Relaxed structures from a DFT study of the reaction SiH3N(CH3)2* → SiH2N(CH3)2* + H* on Ni/Si-terminated NiSi(111) precovered with 3.5 N(CH3)2 per nm²

They can include metastable forms and reference structures, such as a clean host or a free molecule. Learned potentials proposed many of the starting structures, and made any amorphous part.

A slab (C8H24N4Ni42Si48), relaxed in rev-vdW-DF2 with the first 51 atoms held:
126
Lattice="12.2077 0 0 -3.6401 9.4845 0 0 0 27.5" pbc="T T F"
Si 10.925 0.632 6
Si 5.643 3.794 6
Si 0.36 6.955 6
Ni 10.224 2.833 6.214
Ni 4.942 5.995 6.214
Ni -0.341 9.156 6.214
Si 5.426 0.475 6.349
Si 0.144 3.637 6.349
Si 7.069 6.798 6.349
Si 1.746 1.488 6.425
Si 8.671 4.65 6.425
Si 3.389 7.811 6.425
Ni 3.874 2.291 6.56
Ni -1.409 5.453 6.56
Ni 5.516 8.614 6.56
Si 8.455 1.331 6.774
Si 3.172 4.492 6.774
Si -2.11 7.654 6.774
Ni 6.365 2.25 7.511
Ni 1.083 5.412 7.511
Ni 8.008 8.573 7.511
Ni -0.119 1.743 7.78
Ni 6.806 4.905 7.78
Ni 1.523 8.066 7.78
Si 9.998 2.662 8.517
Si 4.716 5.824 8.517
Si -0.567 8.985 8.517
Ni 2.372 1.702 8.731
Ni 9.297 4.863 8.731
Ni 4.015 8.025 8.731
Si 6.102 0.357 8.942
Si 4.499 2.505 8.866
Si 0.82 3.518 8.942
Si -0.783 5.667 8.866
Si 7.745 6.68 8.942
Si 6.142 8.828 8.866
Ni 8.229 1.16 9.077
Ni 2.947 4.321 9.077
Ni -2.336 7.483 9.077
Si 0.603 0.2 9.291
Si 7.528 3.361 9.291
Si 2.246 6.522 9.291
Ni 10.721 1.119 10.028
Ni 5.438 4.28 10.028
Ni 0.156 7.441 10.028
Ni 4.236 0.612 10.296
Ni -1.046 3.773 10.296
Ni 5.879 6.934 10.296
Si 2.147 1.531 11.033
Si 9.072 4.692 11.033
Si 3.789 7.854 11.033
Ni 6.718 0.565 11.25
Ni 1.43 3.731 11.242
Ni 8.338 6.892 11.265
Si 3.585 4.522 11.425
Si -1.71 7.672 11.427
Si 8.87 1.357 11.456
Si 5.169 2.384 11.477
Ni 7.324 3.145 11.543
Si -0.123 5.545 11.454
Si 6.784 8.715 11.454
Ni 0.388 0.006 11.57
Ni 2.029 6.33 11.562
Si -0.325 2.219 11.761
Si 6.589 5.366 11.773
Si 1.334 8.542 11.754
Ni 4.472 6.328 12.629
Ni -0.778 9.46 12.576
Ni 9.73 3.101 12.745
Ni 3.275 2.603 12.847
Ni -2.013 5.774 12.836
Ni 4.922 8.988 12.898
Si 6.515 0.292 13.628
Si 1.223 3.414 13.605
Ni 0.456 5.678 13.64
Si 8.148 6.556 13.626
Ni 7.429 8.798 13.623
Ni 5.72 2.529 13.695
Si 7.787 3.383 13.848
Si 0.959 0.041 13.945
Ni -0.478 1.822 13.915
Ni 6.344 5.082 13.948
Si 2.551 6.399 13.896
Ni 1.128 8.189 13.922
Si 4.188 4.371 13.979
Si -1.062 7.536 14.002
Si 4.13 0.953 14.321
Si 9.569 1.052 14.29
Si -1.104 4.133 14.3
Si 5.799 7.361 14.306
H 7.149 0.793 16.023
N 3.755 0.998 16.023
N 9.24 1.102 16.011
H 2.851 2.899 15.985
N -1.291 4.305 16.028
H 8.829 4.616 16.002
N 5.591 7.211 16.035
H 3.508 7.544 16.091
H 11.309 1.17 16.437
H 0.766 4.045 16.422
H 7.665 7.169 16.418
H 1.075 8.646 16.415
C 9.706 4.824 16.633
C 7.954 1.161 16.675
C 3.063 2.084 16.69
C 4.308 7.106 16.706
H 9.767 5.924 16.779
C -0.136 4.448 16.901
H 4.038 6.054 16.931
C 6.714 6.965 16.929
C 0.485 9.416 16.938
C 10.341 1.231 16.957
H 7.682 2.193 16.978
H 2.1 1.74 17.117
H 0.056 5.513 17.148
H 6.726 5.919 17.293
H -0.41 8.92 17.363
H 10.306 2.194 17.497
H 3.677 2.494 17.517
H 7.97 0.535 17.586
H 9.537 4.363 17.624
H 10.294 0.417 17.706
H 4.338 7.658 17.663
H 4.728 0.329 17.778
H -0.301 3.901 17.849
H 6.649 7.63 17.811
